Task: estimate the r2SCAN result for neutral antisite S on the Se sublattice (S_{Se}) in Tl3AsSe2S [Cm, No. 8] (28 atoms per supercell, pure elements as reference) (remark: doubtful: it includes the strain energy of another functional's geometry).
Answer: energy of formation 0.0 eV

Q: What does MACE-MPA-0 (machine-learned potential) give for a neutral missing Sn atom (V_{Sn}) (site 1 of 4) in Sn2SiGe3 [P3m1, No. 156] (36 atoms per supercell, pure elements as reference)?
A: The energy of formation is 1.8 eV.

Task: estimate the revTPSS result for neutral antisite S on the Hf sublattice (S_{Hf}) in SnHfSSe3 [P3m1, No. 156] (24 atoms per supercell, pure elements as reference) (remark: doubtful: it includes the strain energy of another functional's geometry).
Answer: energy of formation 5.7 eV

Q: What does optB88-vdW give for a neutral missing S atom (V_{S}) (next to 2 Mg and 2 Zn) in ordered Mg0.25Cd0.25Zn0.5S [Amm2, No. 38] (32 atoms per supercell, pure elements as reference) (remark: doubtful: it includes the strain energy of another functional's geometry)?
A: The energy of formation is 4.4 eV.

Q: What does r2SCAN give for neutral interstitial Si (Si_{i}) in ordered Ge0.375Si0.625 [Pm, No. 6] (32-atom host supercell, Ge-rich regime) (remark: doubtful: it includes the strain energy of another functional's geometry)?
A: The energy of formation is 4.1 eV.

Task: estimate the LDA result for a neutral Si vacancy (site 3 of 4) in ZrTiSi4 [Amm2] (30-atom cell, from the pure elements) (remark: doubtful: it includes the strain energy of another functional's geometry).
Answer: energy of formation 1.9 eV

Task: estimate the PBE result for a neutral Li-on-Cu antisite in Li5CuO2S [P4/mmm] (36-atom cell, from the pure elements).
Answer: energy of formation -1.5 eV

Q: What does LDA give for a neutral Ta vacancy (site 1 of 2) in Ta2NbVN4 [Cm] (24-atom cell, from the pure elements) (remark: doubtful: it includes the strain energy of another functional's geometry)?
A: The energy of formation is 4.5 eV.

Task: estimate the r2SCAN result for a neutral missing Si atom (V_{Si}) (next to 3 Mo, 5 Si and 2 W) in ordered W0.75Mo0.25Si2 [Cmmm, No. 65] (36 atoms per supercell, pure elements as reference).
Answer: energy of formation 2.8 eV

Q: What does PBE give for a neutral Nb-on-Ta antisite in TaNbO5 [Pmc21] (28-atom cell, from the pure elements) (remark: doubtful)?
A: The energy of formation is 0.4 eV.

Q: What does r2SCAN give for neutral antisite Sb on the Te sublattice (Sb_{Te}) (next to 3 Ge and 3 Te) in rhombohedral GeSb2Te4 (28 atoms per supercell, pure elements as reference) (remark: doubtful: it includes the strain energy of another functional's geometry)?
A: The energy of formation is 0.3 eV.

Task: estimate the PBEsol result for a neutral missing Hf atom (V_{Hf}) in GaHf2Sb3 [P-4m2, No. 115] (24 atoms per supercell, pure elements as reference).
Answer: energy of formation 3.2 eV